Calculated properties

Calculations on LiMn2(P2O7)2 (P1) with r2SCAN+U yield an electron density of states mass of 2.8 m_e, an effective density of conduction states at 300 K of 1.2e+20 per cm³, a distance to the next conduction band of its spin of 0.44 eV, a distance to the conduction bottom of the other spin of 1.67 eV, a hole mass of 4.3 m_e and a hole density of states mass of 3.4 m_e. Calculations on TbGdNa2O4 (I-4m2) with r2SCAN meta-GGA yield an electron density of states mass of 0.43 m_e, an effective density of conduction states at 300 K of 7.2e+18 per cm³, a distance to the next conduction band of its spin of 0.13 eV, a hole mass of 1.3 m_e, a hole density of states mass of 10 m_e and an effective density of valence states at 300 K of 7.9e+20 per cm³. With r2SCAN+rVV10, we obtain for C20H22F4I2N4O2 (P-1) an electron density of states mass of 3.2 m_e, an effective density of conduction states at 300 K of 1.4e+20 per cm³, a distance to the next conduction band of 0.01 eV, a hole mass of 7.8 m_e, a hole density of states mass of 5.4 m_e and an effective density of valence states at 300 K of 3.2e+20 per cm³. Calculations on H2ClI (Cm) with r2SCAN+rVV10 yield an electron density of states mass of 0.99 m_e, an effective density of conduction states at 300 K of 2.5e+19 per cm³, a distance to the next conduction band of 0.84 eV, a hole mass of 1.3 m_e, a hole density of states mass of 2.5 m_e and an effective density of valence states at 300 K of 1e+20 per cm³. Calculations on AlNiGd3S7 (P6_3) with r2SCAN meta-GGA yield an electron density of states mass of 5.6 m_e, an effective density of conduction states at 300 K of 3.3e+20 per cm³, a distance to the next conduction band of its spin of 0.00 eV, a hole mass of 3.8 m_e, a hole density of states mass of 4.1 m_e and an effective density of valence states at 300 K of 2.1e+20 per cm³. With r2SCAN+rVV10, we obtain for BiAuNaK (P2_1/m) an electron density of states mass of 0.51 m_e, an effective density of conduction states at 300 K of 9.1e+18 per cm³, a distance to the next conduction band of 0.65 eV, a hole mass of 0.63 m_e, a hole density of states mass of 2.2 m_e and an effective density of valence states at 300 K of 8.2e+19 per cm³. With r2SCAN+rVV10, we obtain for InPb2TlBr6 (R3) an electron density of states mass of 7.4 m_e, an effective density of conduction states at 300 K of 5e+20 per cm³, a distance to the next conduction band of 0.00 eV, a hole mass of 2.4 m_e, a hole density of states mass of 2.3 m_e and an effective density of valence states at 300 K of 8.7e+19 per cm³. With r2SCAN meta-GGA, we obtain for ordered Sr0.5Ca1.5NBr (Pm) an electron density of states mass of 0.80 m_e, an effective density of conduction states at 300 K of 1.8e+19 per cm³, a distance to the next conduction band of 0.09 eV, a hole mass of 12 m_e, a hole density of states mass of 15 m_e and an effective density of valence states at 300 K of 1.5e+21 per cm³. With r2SCAN meta-GGA, we obtain for Y15LaO24 (C2) an electron density of states mass of 0.59 m_e, an effective density of conduction states at 300 K of 1.1e+19 per cm³, a distance to the next conduction band of 0.53 eV, a hole mass of 5.8 m_e, a hole density of states mass of 8.3 m_e and an effective density of valence states at 300 K of 6e+20 per cm³. Calculations on UPb2SrS6 (R3) with r2SCAN+rVV10 yield an electron density of states mass of 32 m_e, an effective density of conduction states at 300 K of 4.5e+21 per cm³, a distance to the next conduction band of 0.26 eV, a hole mass of 3.4 m_e, a hole density of states mass of 5.8 m_e and an effective density of valence states at 300 K of 3.5e+20 per cm³. With r2SCAN+rVV10, we obtain for PuPbRb2Te4 (P2/m) an electron density of states mass of 6.3 m_e, an effective density of conduction states at 300 K of 4e+20 per cm³, a distance to the next conduction band of its spin of 0.05 eV, a hole mass of 1.5 m_e, a hole density of states mass of 2.0 m_e and an effective density of valence states at 300 K of 7.2e+19 per cm³. With r2SCAN+U, we obtain for GeVO4 (Cmmm) an electron density of states mass of 20 m_e, an effective density of conduction states at 300 K of 2.3e+21 per cm³, a distance to the next conduction band of its spin of 0.06 eV, a hole mass of 4.1 m_e, a hole density of states mass of 15 m_e and an effective density of valence states at 300 K of 1.4e+21 per cm³.